Simulation summary

crystal & symmetry & method & remark & result \\
\hline
orthorhombic K$_2$SeS$_2$ & Cmc2$_1$, No. 36 & HSE06 hybrid DFT & - & theoretical E$_g$ (direct) 2.01 eV \\
tetragonal HfPbBa$_2$O$_6$ & P4/mbm, No. 127 & HSE06 hybrid DFT & - & theoretical E$_g$ (direct) 1.96 eV; theoretical density 8.39 g/cm³; E$_{hull}$ (compound itself excluded from the hull) 2 meV per atom \\
rhombohedral LiInO$_2$ (lithium indate) & R$\bar{3}$m, No. 166 & r2SCAN+U & - & theoretical E$_g$ (direct) 3.19 eV \\
RbSnICl2 & Pnma & HSE06 hybrid DFT & - & theoretical E$_g$ (direct) 1.50 eV \\
Pb3Al2O5Cl2 & I213 & HSE06 hybrid DFT & - & theoretical E$_g$ (direct) 3.95 eV; theoretical electronic band gap E$_g$ with SOC included 3.33 eV \\
tetragonal ScLiS$_2$ & P4/mmm, No. 123 & HSE06 hybrid DFT & - & theoretical E$_g$ (direct) 0.93 eV \\
tetragonal TmAgTe2 & - & HSE06 hybrid DFT & 4f levels left out & theoretical E$_g$ (direct) 1.43 eV \\
tetragonal NbAuBa$_2$O$_6$ & I4/m, No. 87 & HSE06 hybrid DFT & - & theoretical E$_g$ (direct) 2.42 eV; theoretical density 7.48 g/cm³; E$_{hull}$ (compound itself excluded from the hull) 87 meV per atom \\